Relaxed structures from a DFT study of interstitial O near the interface of orthorhombic Hf0.5Zr0.5O2(100) on amorphous SiO2

They can include metastable forms and reference structures, such as a clean host or a free molecule. Learned potentials proposed many of the starting structures, and made any amorphous part.

A periodic cell (Hf25O175Si37Zr25, charge -2), relaxed in r2SCAN:
262
Lattice="11.3069 0 0 0.0483 11.343 0 0 0 25.8547" pbc="T T T"
O 6.514 1.226 0.051
O 2.913 6.006 0.135
O 9.738 8.008 0.12
O 11.286 10.147 0.065
O 4.976 7.636 0.231
O 0.423 6.815 0.311
O 7.282 8.811 0.303
O 9.517 2.22 0.355
O 4.895 4.152 0.373
O 2.518 10.913 0.403
Zr 9.11 4.173 0.943
Zr 2.401 1.805 0.983
Hf 1.119 5.004 0.969
Hf 3.657 9.323 1.095
Zr 6.951 10.836 1.055
Hf 10.229 0.478 1.255
Hf 5.971 2.818 1.297
Zr 4.659 5.836 1.315
Zr 0.053 8.561 1.319
Hf 8.254 7.417 1.472
O 4.256 1.625 1.789
O 10.945 3.856 1.92
O 6.618 6.157 1.85
O 1.967 8.461 1.901
O 8.735 10.483 2.02
O 5.458 10.078 2.369
O 0.946 1.075 2.451
O 2.043 3.385 2.459
O 7.693 3.368 2.491
O 3.16 5.58 2.642
O 8.906 5.639 2.636
O 6.571 1.041 2.672
O 4.233 7.894 2.678
O 9.953 7.907 2.655
O 11.058 10.225 2.719
O 9.761 1.567 3.033
O 5.274 4.082 3.009
O 0.726 6.228 2.958
O 3.08 10.707 3.035
O 7.536 8.419 3.173
Zr 4.682 0.508 3.55
Zr 0.25 2.796 3.547
Zr 2.47 7.341 3.637
Zr 7.076 5.133 3.658
Zr 9.281 9.666 3.805
Hf 1.275 10.9 3.94
Hf 7.974 1.824 4.007
Hf 3.44 4.06 4.001
Hf 10.329 6.287 4.043
Hf 5.693 8.605 3.962
O 3.528 1.957 4.46
O 5.801 6.515 4.512
O 1.266 8.79 4.512
O 10.351 4.219 4.553
O 8.104 11.112 4.594
O 0.517 1.261 5.04
O 5.095 10.354 5.044
O 7.313 3.562 5.097
O 2.788 5.801 5.133
O 9.616 8.048 5.149
O 1.697 3.536 5.246
O 6.189 1.314 5.316
O 8.479 5.823 5.263
O 3.954 8.094 5.282
O 10.741 10.37 5.306
O 4.688 4.234 5.743
O 2.478 11.064 5.736
O 9.198 2.012 5.766
O 0.229 6.505 5.758
O 6.977 8.822 5.754
Zr 2.341 1.782 6.261
Zr 9.137 4.079 6.297
Zr 4.604 6.344 6.275
Zr 0.117 8.622 6.283
Zr 6.875 10.91 6.292
Hf 10.399 0.629 6.61
Hf 8.155 7.426 6.616
Hf 3.686 9.688 6.609
Hf 5.886 2.884 6.658
Hf 1.402 5.112 6.66
O 6.453 6.223 7.141
O 4.165 1.728 7.202
O 10.98 3.972 7.199
O 1.966 8.554 7.155
O 8.705 10.837 7.213
O 0.848 1.136 7.618
O 3.173 5.653 7.724
O 9.925 7.965 7.697
O 5.426 10.242 7.693
O 7.649 3.436 7.756
O 11.073 10.218 7.848
O 8.814 5.693 7.877
O 4.313 7.984 7.888
O 6.559 1.162 7.995
O 2.027 3.387 7.97
O 0.785 6.261 8.376
O 7.546 8.555 8.387
O 3.09 10.824 8.401
O 9.789 1.757 8.455
O 5.264 3.951 8.454
Zr 6.967 5.233 8.924
Zr 2.532 7.437 8.886
Zr 9.25 9.749 8.899
Zr 4.767 0.651 8.971
Zr 0.202 2.894 8.96
Hf 10.241 6.442 9.198
Hf 1.242 10.844 9.151
Hf 5.723 8.722 9.303
Hf 7.954 1.947 9.362
Hf 3.448 4.059 9.356
O 5.713 6.62 9.716
O 1.239 8.781 9.675
O 10.336 4.372 9.852
O 3.553 1.98 10.018
O 8.311 11.294 10.011
O 0.658 1.224 10.139
O 2.754 5.839 10.293
O 9.635 8.175 10.279
O 5.179 10.479 10.29
O 8.433 6.002 10.428
O 10.74 10.4 10.381
O 7.321 3.722 10.451
O 3.915 8.225 10.581
O 6.212 1.478 10.66
O 1.623 3.561 10.665
O 7.036 8.969 10.99
O 4.681 4.312 11.087
O 0.035 6.569 11.05
O 9.186 2.231 11.173
O 2.286 10.851 11.152
Zr 2.202 1.573 11.534
Zr 9.072 4.305 11.51
Zr 4.485 6.423 11.474
Zr 0.171 8.692 11.464
Hf 10.015 0.437 11.678
Zr 6.776 10.984 11.702
Hf 1.262 5.285 11.874
Hf 8.27 7.587 11.856
Hf 5.932 3.067 12.127
O 6.42 6.403 12.188
O 1.861 8.255 12.332
Hf 3.391 9.53 12.315
O 0.284 1.505 12.645
O 10.888 4.02 12.55
O 8.502 11.133 12.631
O 3.031 5.831 12.872
O 9.92 8.219 12.918
O 3.494 1.011 13
O 8.811 5.838 13.019
O 11.023 10.366 12.961
O 5.197 10.407 13.124
O 6.113 1.292 13.174
O 4.647 7.768 13.221
O 1.912 3.296 13.31
O 7.473 3.834 13.269
Si 0.297 2.895 13.442
O 4.555 3.438 13.614
Si 6.14 7.27 13.598
O 7.33 8.313 13.576
Si 4.818 0.523 13.808
O 0.816 5.878 13.81
Si 10.37 9.328 14.032
Si 7.839 5.185 14.163
O 2.742 9.889 14.199
Si 3.183 3.527 14.417
Si 2.295 6.146 14.354
O 6.515 6.05 14.649
O 11.048 2.718 14.904
O 0.329 8.762 14.854
O 9.241 9.68 15.14
O 2.906 4.906 15.213
O 2.551 7.466 15.231
Si 1.905 8.96 15.197
O 4.778 0.679 15.441
O 2.87 2.364 15.514
O 8.732 5.02 15.5
O 0.397 0.336 16.006
Si 11.082 1.803 16.234
Si 4.12 1.841 16.393
O 5.072 3.168 16.526
O 9.52 7.418 16.455
Si 9.236 9.015 16.63
O 9.534 1.59 16.651
Si 9.433 5.827 16.726
O 1.821 9.584 16.718
O 10.831 5.075 17.067
Si 0.588 10.531 17.17
O 0.553 2.684 17.348
O 7.508 3.109 17.313
O 7.804 9.248 17.411
O 10.482 9.73 17.408
Si 6.047 3.633 17.726
O 3.725 1.417 17.914
Si 8.701 2.21 17.888
Si 11.086 3.871 18.139
O 6.1 5.224 18.06
O 8.646 5.622 18.106
O 0.861 0.024 18.523
O 8.064 1.009 18.741
O 9.731 3.159 18.715
Si 7.318 5.877 18.949
Si 7.086 8.998 18.879
O 5.566 2.851 19.052
O 7.293 7.448 19.219
O 5.478 9.159 19.193
Si 4.295 1.907 19.379
O 0.642 4.393 19.369
O 1.325 6.946 19.711
O 7.841 9.988 19.905
Si 8.465 0.108 20.024
O 0.558 9.394 20.05
Si 0.341 10.979 19.992
O 10.097 11.315 20.073
O 4.818 0.631 20.194
O 3.297 2.7 20.395
O 7.416 5.142 20.365
Si 1.137 5.495 20.413
O 3.109 8.802 20.431
Si 1.575 8.29 20.591
Si 4.72 8.866 20.63
O 2.575 5.108 20.989
O 1.017 0.418 21.179
O 5.025 4.457 21.196
O 7.995 0.859 21.337
O 5.235 7.506 21.345
Si 3.543 3.932 21.466
Si 6.55 4.663 21.64
O 0.135 5.634 21.677
O 5.11 9.996 21.722
Si 4.753 0.23 21.775
O 7.189 3.279 22.085
O 1.087 8.02 22.111
O 3.298 0.476 22.361
Si 7.283 1.729 22.48
Si 1.724 0.647 22.608
O 5.799 1.09 22.643
O 6.524 5.79 22.8
Si 0.462 6.708 22.865
Si 5.498 7.046 22.891
O 3.37 3.663 23.054
O 1.387 2.13 23.161
O 4.114 6.699 23.624
O 10.427 6.881 23.731
O 1.314 10.883 23.7
O 8.197 1.672 23.771
O 1.651 6.257 23.835
O 6.231 8.208 23.759
Si 2.491 2.843 24.165
Si 2.867 6.973 24.67
O 3.284 1.711 24.968
O 2.731 8.501 25.16
Si 10.22 6.5 25.319
Si 5.931 8.651 25.273
Si 1.197 11.03 25.302
Si 8.095 1.734 25.384
O 1.852 3.576 25.511
O 10.716 4.864 25.538
O 5.259 10.092 25.581
O 7.51 3.338 25.74
O 8.618 0.148 25.756
O 0.582 1.134 25.781
O 8.649 5.961 25.811

A periodic cell (Hf25O175Si37Zr25, charge +2), relaxed in HSE06:
262
Lattice="11.3069 0 0 0.0483 11.343 0 0 0 25.8547" pbc="T T T"
O 10.948 5.414 0.13
O 2.821 5.96 0.053
O 9.768 7.878 0.126
O 6.8 1.09 0.207
O 11.17 10.219 0.153
O 9.375 1.938 0.301
O 4.763 7.771 0.276
O 7.227 8.8 0.27
O 2.476 10.783 0.308
O 4.915 4.203 0.425
Zr 2.443 1.758 0.947
Zr 9.169 4.159 1.022
Hf 1.351 4.915 1.213
Zr 4.629 5.925 1.26
Zr 0.082 8.557 1.349
Zr 6.899 10.724 1.291
Hf 10.506 0.589 1.431
Hf 5.941 2.827 1.356
Hf 8.205 7.387 1.436
Hf 3.708 9.533 1.388
O 4.286 1.615 1.801
O 10.982 3.655 1.816
O 8.822 10.745 1.757
O 6.567 6.224 1.853
O 2.016 8.491 1.851
O 7.736 3.374 2.426
O 0.966 1.052 2.478
O 2.041 3.357 2.497
O 3.082 5.566 2.525
O 5.415 10.132 2.504
O 8.894 5.637 2.561
O 9.883 7.951 2.603
O 0.656 6.36 2.721
O 11.065 10.213 2.723
O 6.525 1.076 2.754
O 4.231 7.909 2.762
O 5.303 4.079 3.009
O 7.517 8.666 2.979
O 3.092 10.761 3.019
O 9.821 1.62 3.117
Zr 4.712 0.582 3.703
Zr 0.243 2.813 3.657
Zr 7.066 5.128 3.678
Zr 2.48 7.37 3.676
Zr 9.296 9.703 3.765
Hf 7.998 1.829 4.043
Hf 3.472 4.071 4.032
Hf 10.308 6.344 4.032
Hf 1.288 10.905 4.023
Hf 5.728 8.6 4.059
O 3.563 2.019 4.484
O 10.404 4.288 4.483
O 5.885 6.545 4.504
O 1.313 8.818 4.478
O 8.125 11.12 4.54
O 0.545 1.284 5.045
O 2.818 5.816 5.049
O 7.335 3.579 5.054
O 9.613 8.107 5.085
O 5.103 10.366 5.071
O 1.722 3.553 5.241
O 8.528 5.841 5.21
O 6.215 1.312 5.333
O 3.988 8.086 5.306
O 10.777 10.383 5.284
O 0.289 6.558 5.628
O 9.228 2.05 5.748
O 4.721 4.271 5.711
O 7.027 8.845 5.696
O 2.533 11.11 5.702
Zr 2.342 1.814 6.326
Zr 9.134 4.097 6.325
Zr 4.612 6.347 6.326
Zr 0.111 8.643 6.307
Zr 6.888 10.916 6.337
Hf 8.159 7.432 6.637
Hf 10.391 0.641 6.652
Hf 5.879 2.897 6.697
Hf 1.387 5.137 6.661
Hf 3.686 9.699 6.656
O 6.463 6.248 7.117
O 1.951 8.595 7.134
O 4.167 1.76 7.206
O 10.974 4.007 7.157
O 8.713 10.85 7.188
O 0.862 1.139 7.595
O 9.944 7.955 7.645
O 7.659 3.448 7.713
O 3.157 5.682 7.658
O 5.451 10.242 7.681
O 8.805 5.7 7.846
O 11.06 10.228 7.841
O 2.013 3.409 7.944
O 4.298 7.992 7.884
O 6.556 1.172 7.979
O 0.777 6.288 8.308
O 7.56 8.571 8.331
O 9.807 1.775 8.413
O 5.267 3.981 8.415
O 3.104 10.843 8.376
Zr 6.973 5.225 8.944
Zr 2.531 7.434 8.901
Zr 9.257 9.737 8.919
Zr 4.788 0.644 8.999
Zr 0.216 2.887 8.974
Hf 10.249 6.416 9.207
Hf 1.259 10.815 9.174
Hf 5.735 8.705 9.321
Hf 7.972 1.927 9.377
Hf 3.454 4.022 9.389
O 5.737 6.613 9.685
O 1.238 8.763 9.655
O 10.352 4.357 9.83
O 3.577 1.97 10.016
O 8.345 11.282 9.978
O 0.686 1.222 10.091
O 2.76 5.824 10.245
O 9.636 8.156 10.238
O 5.189 10.471 10.265
O 7.338 3.704 10.404
O 8.449 5.97 10.409
O 10.753 10.38 10.379
O 3.925 8.2 10.544
O 6.231 1.45 10.633
O 1.646 3.538 10.641
O 7.062 8.967 10.941
O 4.7 4.314 11.048
O 0.048 6.553 11.013
O 9.194 2.21 11.142
O 2.284 10.837 11.123
Zr 2.201 1.534 11.541
Zr 9.063 4.276 11.514
Zr 4.472 6.411 11.461
Zr 0.159 8.665 11.471
Hf 10 0.399 11.689
Zr 6.754 10.96 11.715
Hf 1.25 5.256 11.877
Hf 8.259 7.559 11.854
Hf 5.916 3.039 12.132
O 6.401 6.399 12.15
O 1.853 8.234 12.283
Hf 3.373 9.51 12.357
O 10.885 3.979 12.52
O 0.299 1.47 12.576
O 8.467 11.129 12.61
O 3.029 5.803 12.836
O 9.918 8.177 12.888
O 3.477 0.935 12.983
O 8.791 5.801 12.997
O 10.973 10.32 12.96
O 6.085 1.261 13.142
O 5.204 10.379 13.11
O 7.462 3.816 13.217
O 4.634 7.751 13.179
O 1.893 3.243 13.303
Si 0.28 2.84 13.417
O 7.309 8.297 13.527
O 4.521 3.387 13.56
Si 6.124 7.252 13.573
Si 4.808 0.488 13.813
O 0.828 5.833 13.783
Si 10.354 9.263 14.045
Si 7.819 5.154 14.152
O 2.724 9.84 14.204
Si 2.304 6.102 14.338
Si 3.173 3.476 14.409
O 6.496 6.028 14.605
O 10.958 2.57 14.825
O 0.333 8.693 14.815
O 2.917 4.863 15.181
O 2.563 7.419 15.202
Si 1.893 8.899 15.207
O 9.221 9.57 15.151
O 4.779 0.643 15.432
O 2.89 2.32 15.5
O 8.683 4.95 15.488
O 0.325 0.198 15.975
Si 11.019 1.671 16.169
Si 4.124 1.798 16.401
O 9.522 7.308 16.426
O 9.484 1.493 16.621
O 5.088 3.107 16.553
Si 9.217 8.89 16.642
Si 9.421 5.727 16.718
O 1.793 9.501 16.722
O 10.816 4.959 17.007
O 0.546 2.558 17.224
Si 0.541 10.427 17.166
O 7.516 3.026 17.371
O 7.796 9.083 17.447
O 10.459 9.602 17.419
Si 6.056 3.547 17.772
O 3.697 1.371 17.91
Si 8.72 2.119 17.896
Si 11.126 3.744 18.045
O 6.117 5.129 18.134
O 8.662 5.543 18.114
O 0.846 11.266 18.518
O 9.793 3.051 18.685
O 8.115 0.913 18.764
Si 7.089 8.857 18.919
Si 7.358 5.763 18.998
O 5.561 2.745 19.084
O 0.796 4.237 19.204
O 5.477 9.004 19.224
O 7.322 7.325 19.332
Si 4.268 1.829 19.377
O 1.295 6.826 19.621
O 7.802 9.9 19.924
Si 0.334 10.893 20.003
Si 8.517 11.337 20.035
O 0.604 9.325 20.137
O 4.717 0.521 20.187
O 10.086 11.153 20.161
Si 1.171 5.348 20.273
O 3.32 2.642 20.431
O 7.481 4.968 20.393
O 3.098 8.607 20.443
Si 1.56 8.127 20.552
Si 4.696 8.738 20.638
O 2.59 5.048 20.969
O 1.011 0.43 21.135
O 8.002 0.779 21.344
O 5.073 4.392 21.29
O 5.211 7.403 21.405
Si 3.571 3.885 21.466
O 0.07 5.385 21.481
Si 6.617 4.566 21.686
O 5.023 9.895 21.729
Si 4.677 0.127 21.757
O 1.044 7.731 22.049
O 7.204 3.186 22.256
O 3.255 0.405 22.426
Si 7.242 1.597 22.463
Si 1.677 0.641 22.57
O 5.759 0.976 22.612
Si 0.386 6.401 22.695
O 6.652 5.753 22.806
Si 5.533 6.915 22.902
O 3.374 3.614 23.067
O 1.376 2.107 23.203
O 1.571 5.819 23.646
O 10.336 6.574 23.586
O 4.215 6.331 23.654
O 1.164 10.92 23.668
O 8.114 1.409 23.828
O 6.067 8.153 23.831
Si 2.499 2.808 24.167
Si 2.802 6.537 24.39
O 2.705 8.219 24.409
O 1.362 8.602 24.618
O 3.324 1.703 25.002
Si 10.032 6.489 25.161
Si 7.984 1.936 25.314
Si 5.806 8.697 25.307
Si 1.119 10.974 25.262
O 0.801 7.639 25.454
O 1.871 3.515 25.572
O 7.486 3.426 25.698
O 8.595 5.822 25.701
O 5.233 10.158 25.747
O 0.635 1.124 25.807

A periodic cell (Hf25O175Si37Zr25, charge +1, net moment 1 μB), relaxed in HSE06:
262
Lattice="11.3069 0 0 0.0483 11.343 0 0 0 25.8547" pbc="T T T"
O 9.715 7.967 0.001
O 2.87 5.931 0.06
O 11.109 10.302 0.078
O 6.775 1.05 0.195
O 4.747 7.722 0.237
O 9.335 1.886 0.293
O 0.349 6.731 0.347
O 7.193 8.8 0.299
O 2.431 10.785 0.315
O 4.921 4.162 0.421
Zr 2.435 1.816 0.972
Zr 9.126 4.105 0.963
Hf 1.09 4.927 0.994
Zr 11.327 8.595 1.178
Zr 4.648 5.884 1.278
Zr 6.888 10.699 1.313
Hf 10.498 0.605 1.447
Hf 5.927 2.792 1.371
Hf 8.254 7.39 1.407
Hf 3.656 9.52 1.397
O 4.273 1.585 1.806
O 1.951 8.425 1.768
O 8.819 10.741 1.764
O 10.922 3.69 1.867
O 6.576 6.237 1.859
O 7.708 3.329 2.438
O 0.974 1.077 2.482
O 2.034 3.399 2.454
O 5.394 10.119 2.506
O 3.211 5.591 2.606
O 8.887 5.62 2.597
O 9.953 7.927 2.551
O 11.071 10.22 2.691
O 6.516 1.042 2.761
O 4.186 7.951 2.762
O 0.731 6.14 2.941
O 5.315 4.037 3.016
O 7.535 8.678 2.987
O 3.064 10.736 3.015
O 9.825 1.622 3.127
Zr 0.28 2.847 3.65
Zr 2.426 7.308 3.632
Zr 4.696 0.564 3.702
Zr 7.077 5.115 3.664
Zr 9.305 9.689 3.736
Hf 7.998 1.821 4.04
Hf 3.456 4.087 4.014
Hf 10.322 6.302 4.027
Hf 5.716 8.579 4.042
Hf 1.267 10.894 4.015
O 3.541 2.005 4.47
O 10.375 4.248 4.529
O 5.883 6.532 4.498
O 1.304 8.801 4.476
O 8.138 11.105 4.54
O 0.539 1.287 5.045
O 7.332 3.566 5.065
O 2.797 5.82 5.096
O 9.611 8.096 5.058
O 5.098 10.352 5.065
O 1.717 3.553 5.238
O 8.514 5.825 5.234
O 6.205 1.298 5.33
O 4.012 8.074 5.324
O 10.775 10.378 5.274
O 4.714 4.265 5.711
O 0.24 6.545 5.699
O 7.019 8.835 5.7
O 2.525 11.098 5.7
O 9.203 2.029 5.767
Zr 2.34 1.806 6.308
Zr 9.135 4.086 6.321
Zr 4.608 6.338 6.317
Zr 0.112 8.627 6.285
Zr 6.892 10.9 6.319
Hf 10.393 0.634 6.636
Hf 8.161 7.422 6.618
Hf 3.685 9.682 6.641
Hf 5.881 2.893 6.681
Hf 1.389 5.137 6.665
O 6.461 6.248 7.126
O 1.95 8.579 7.135
O 4.166 1.754 7.196
O 10.977 3.995 7.175
O 8.713 10.842 7.188
O 0.86 1.135 7.595
O 9.936 7.957 7.642
O 7.653 3.443 7.725
O 3.165 5.671 7.684
O 5.448 10.237 7.672
O 11.063 10.222 7.833
O 2.018 3.4 7.942
O 8.805 5.695 7.854
O 4.293 7.991 7.9
O 6.555 1.167 7.977
O 0.786 6.278 8.335
O 7.56 8.57 8.337
O 9.808 1.768 8.42
O 5.269 3.977 8.415
O 3.103 10.838 8.373
Zr 6.973 5.225 8.934
Zr 2.53 7.433 8.9
Zr 9.258 9.736 8.903
Zr 4.782 0.641 8.979
Zr 0.213 2.887 8.964
Hf 10.247 6.419 9.198
Hf 1.256 10.82 9.158
Hf 5.739 8.706 9.309
Hf 7.968 1.928 9.365
Hf 3.454 4.034 9.37
O 5.739 6.614 9.694
O 1.244 8.771 9.657
O 10.353 4.359 9.834
O 3.577 1.971 10.005
O 8.342 11.282 9.977
O 0.683 1.22 10.096
O 9.639 8.158 10.237
O 2.765 5.829 10.256
O 5.197 10.473 10.257
O 7.338 3.708 10.41
O 8.45 5.974 10.41
O 10.753 10.382 10.37
O 6.232 1.455 10.632
O 1.644 3.543 10.634
O 3.929 8.204 10.561
O 4.7 4.313 11.048
O 0.048 6.559 11.015
O 7.06 8.967 10.95
O 9.196 2.215 11.141
O 2.297 10.844 11.12
Zr 2.208 1.543 11.524
Zr 9.07 4.28 11.506
Zr 4.485 6.41 11.459
Zr 0.161 8.67 11.458
Hf 10.007 0.408 11.674
Zr 6.764 10.967 11.7
Hf 8.264 7.563 11.848
Hf 1.257 5.262 11.865
Hf 5.928 3.046 12.118
O 6.413 6.394 12.157
O 1.851 8.245 12.29
Hf 3.381 9.509 12.332
O 10.891 3.987 12.522
O 0.302 1.478 12.585
O 8.478 11.133 12.603
O 3.032 5.813 12.834
O 9.924 8.186 12.886
O 10.986 10.331 12.949
O 3.486 0.969 12.977
O 8.805 5.807 12.996
O 6.096 1.269 13.139
O 5.2 10.392 13.097
O 7.474 3.817 13.22
O 4.646 7.748 13.186
O 1.909 3.262 13.286
Si 0.298 2.854 13.412
O 7.321 8.294 13.535
O 4.543 3.408 13.565
Si 6.136 7.25 13.576
Si 4.812 0.502 13.797
O 0.831 5.843 13.779
Si 10.365 9.278 14.03
Si 7.832 5.157 14.146
O 2.739 9.852 14.193
Si 2.306 6.114 14.329
Si 3.185 3.496 14.392
O 6.511 6.029 14.613
O 11.02 2.613 14.845
O 0.339 8.717 14.818
O 9.235 9.589 15.141
O 2.921 4.877 15.176
O 2.564 7.431 15.199
Si 1.906 8.915 15.191
O 4.781 0.657 15.422
O 2.892 2.341 15.488
O 8.702 4.96 15.485
O 0.356 0.233 15.988
Si 11.058 1.708 16.183
Si 4.127 1.816 16.384
O 9.535 7.324 16.429
O 5.094 3.122 16.545
O 9.514 1.531 16.609
Si 9.237 8.909 16.628
Si 9.431 5.741 16.714
O 1.812 9.517 16.71
O 10.826 4.977 17.023
Si 0.564 10.442 17.158
O 0.563 2.584 17.267
O 7.523 3.037 17.359
O 7.816 9.113 17.429
O 10.478 9.621 17.409
Si 6.063 3.556 17.763
O 3.691 1.399 17.895
Si 8.731 2.135 17.881
Si 11.124 3.77 18.074
O 6.122 5.137 18.133
O 8.665 5.553 18.107
O 0.868 11.263 18.52
O 8.131 0.913 18.731
O 9.786 3.068 18.693
Si 7.107 8.883 18.895
Si 7.362 5.781 18.991
O 5.57 2.749 19.073
O 5.495 9.041 19.189
O 0.756 4.28 19.257
O 7.328 7.348 19.299
Si 4.265 1.847 19.361
O 1.318 6.858 19.655
O 7.819 9.915 19.913
Si 8.478 0.013 20.018
Si 0.343 10.908 20.004
O 4.697 0.525 20.157
O 0.617 9.343 20.172
O 10.094 11.171 20.152
Si 1.164 5.387 20.32
O 3.333 2.664 20.425
O 7.487 5.01 20.397
O 3.131 8.645 20.431
Si 1.597 8.161 20.578
Si 4.731 8.775 20.612
O 2.585 5.056 20.996
O 1.016 0.464 21.12
O 7.993 0.817 21.308
O 5.082 4.419 21.27
O 5.27 7.444 21.369
Si 3.584 3.9 21.47
O 0.079 5.472 21.534
Si 4.679 0.148 21.733
Si 6.621 4.597 21.687
O 5.064 9.924 21.707
O 1.139 7.78 22.096
O 7.216 3.217 22.248
O 3.255 0.386 22.407
Si 7.24 1.625 22.443
Si 1.684 0.662 22.557
O 5.746 1.028 22.568
O 6.64 5.778 22.813
Si 0.411 6.479 22.756
Si 5.557 6.976 22.881
O 3.416 3.627 23.072
O 1.411 2.136 23.166
O 4.184 6.445 23.573
O 1.588 5.876 23.707
O 10.426 6.681 23.687
O 1.154 10.957 23.656
O 8.09 1.391 23.806
O 6.074 8.197 23.827
Si 2.528 2.807 24.161
Si 2.848 6.525 24.434
O 2.616 8.249 24.648
O 1.367 8.611 24.693
O 3.322 1.692 25.002
Si 7.953 1.895 25.303
Si 10.216 6.406 25.288
Si 5.787 8.69 25.326
Si 1.104 11.039 25.255
O 1.894 3.532 25.531
O 10.697 4.756 25.552
O 7.454 3.392 25.667
O 0.639 1.184 25.818
O 8.669 5.88 25.845
O 5.184 10.136 25.761
